According to r2SCAN+U, the (110) surface of Gd2W2O9 (space group P21/c) has an E<sub>surf</sub> of 0.92 J/m². According to r2SCAN+rVV10, the (211) face of tetragonal Hg<sub>2</sub>CuBSe<sub>4</sub> (space group I-42m, No. 121) has an E<sub>surf</sub> of 0.42 J/m². At the r2SCAN level, the (010) face of orthorhombic GaFe<sub>5</sub> (space group Cmmm, No. 65) shows an E<sub>surf</sub> of 2.03 J/m². According to r2SCAN+rVV10, the (021) surface of Pb7Sn8MoTe16 (space group Fmm2) has an E<sub>surf</sub> of 0.35 J/m². According to r2SCAN, the (100) face of orthorhombic NiTaRb<sub>2</sub>Se<sub>4</sub> (space group Fddd, No. 70) has an E<sub>surf</sub> of 0.15 J/m². At the r2SCAN level, the (110) face of tetragonal Ga<sub>2</sub>Zr<sub>2</sub>Mg (space group P4/mbm, No. 127) shows an E<sub>surf</sub> of 1.91 J/m². According to r2SCAN, the (110) surface of Zr2Ga3 (space group Fdd2) has an E<sub>surf</sub> of 1.77 J/m². According to r2SCAN+rVV10, the (12-3) surface of Sc2Sn2O7 (space group P21/m) (remark: perhaps lowered by a distortion) has an E<sub>surf</sub> of 0.93 J/m². According to r2SCAN, the (111) face of cubic Ga<sub>16</sub>Rh<sub>7</sub>Zr<sub>6</sub> (space group Fm-3m, No. 225) has an E<sub>surf</sub> of 1.58 J/m². At the r2SCAN level, the (112) face of tetragonal PdCoZr<sub>4</sub> (space group I422, No. 97) shows an E<sub>surf</sub> of 1.82 J/m². According to r2SCAN, the (100) surface of AuSn8W7O32 (space group P1) (remark: may be polar) has an E<sub>surf</sub> of 0.36 J/m². According to r2SCAN+U, the (010) surface of MgNiGeO4 (space group Imma) has an E<sub>surf</sub> of 1.94 J/m². At the r2SCAN level, the (10-11) face of hexagonal CdHf<sub>2</sub>N (space group P6<sub>3</sub>/mmc, No. 194) shows an E<sub>surf</sub> of 1.78 J/m². According to r2SCAN, the (001) face of tetragonal ordered Sr<sub>0.8</sub>Ca<sub>0.2</sub>O (space group I4/m, No. 87) has an E<sub>surf</sub> of 0.63 J/m². At the r2SCAN level, the (101) face of tetragonal Zn<sub>2</sub>K<sub>4</sub>Cs<sub>2</sub>O<sub>5</sub> (space group P4<sub>2</sub>/mnm, No. 136) shows an E<sub>surf</sub> of 0.30 J/m². At the r2SCAN level, the (130) face of tetragonal ordered Cd<sub>0.2</sub>Zn<sub>0.8</sub>S (space group I-4, No. 82) shows an E<sub>surf</sub> of 0.66 J/m². At the r2SCAN level, the (001) face of tetragonal Cu<sub>2</sub>BaSe<sub>2</sub> (space group I4/mmm, No. 139) shows an E<sub>surf</sub> of 0.55 J/m². At the r2SCAN level, the (111) face of tetragonal Zn<sub>4</sub>Ir<sub>2</sub>Ac (space group P4<sub>2</sub>/mnm, No. 136) shows an E<sub>surf</sub> of 1.23 J/m². At the r2SCAN level, the (001) face of B19 Mg<sub>0.5</sub>Cd<sub>0.5</sub> shows an E<sub>surf</sub> of 0.64 J/m². According to r2SCAN, the (111) surface of SrMgCu4 (space group F-43m) has an E<sub>surf</sub> of 0.83 J/m². At the r2SCAN level, the (101) surface of Ca3Ni4Ge4 (space group Immm) (no spin) shows an E<sub>surf</sub> of 1.10 J/m². According to r2SCAN+rVV10, the (10-10) surface of MgZn4O5 (space group P3m1) has an E<sub>surf</sub> of 1.37 J/m². According to r2SCAN, the (112) face of tetragonal AlGaNiO<sub>4</sub> (space group P4<sub>1</sub>22, No. 91) has an E<sub>surf</sub> of 1.84 J/m². At the r2SCAN level, the (321) surface of A15 Nb3Pt (space group Pm-3n) shows an E<sub>surf</sub> of 2.58 J/m². At the r2SCAN level, the (02-21) face of rhombohedral Zn<sub>17</sub>Gd<sub>2</sub> (space group R-3m, No. 166) shows an E<sub>surf</sub> of 1.33 J/m². At the r2SCAN level, the (11-26) surface of Nb3N2 (space group R-3c) shows an E<sub>surf</sub> of 2.51 J/m². According to r2SCAN, the (10-10) surface of NiCuBi2 (space group P-3m1) (no spin) has an E<sub>surf</sub> of 0.65 J/m². According to r2SCAN+rVV10, the (001) face of tetragonal Ca<sub>2</sub>Cs<sub>3</sub>Cl<sub>7</sub> (space group I4/mmm, No. 139) has an E<sub>surf</sub> of 0.15 J/m². At the r2SCAN level, the (210) surface of HfRh3B (space group Pm-3m) shows an E<sub>surf</sub> of 2.39 J/m². At the r2SCAN level, the (1-33) face of triclinic Nb<sub>5</sub>Ta<sub>4</sub>Ti<sub>2</sub> (space group P-1, No. 2) shows an E<sub>surf</sub> of 2.37 J/m². At the r2SCAN level, the (100) face of orthorhombic Ga<sub>3</sub>Cu<sub>11</sub> (space group Amm2, No. 38) shows an E<sub>surf</sub> of 1.34 J/m². At the r2SCAN level, the (110) face of C15 Ni<sub>2</sub>Hf (space group Fd-3m, No. 227) (non-spin-polarized) shows an E<sub>surf</sub> of 2.39 J/m².